First-principles data

silicon vacancy close to the interface between a SiO$_2$ overlayer and 4H-SiC(11-20), 0.7 Å into 4H-SiC from interface 2, site bonded to 3 C + 1 O | HSE (remark: one site in one model; the defect moves or rebonds away from this site; includes a wider rearrangement of the stack; not converged with the cell's size; this method missed its lab check) | vertical +2 → +1 trap level referenced to the VBM of 4H-SiC: 1.84 eV | structural relaxation energy after vertical charging, q = +2 to q = +1: 0.60 eV | vertical +1 → +2 trap level referenced to the VBM of 4H-SiC: 0.54 eV | structural relaxation energy after vertical charging, q = +1 to q = +2: 0.69 eV | ΔQ (+2/+1): 1.3 amu^½ Å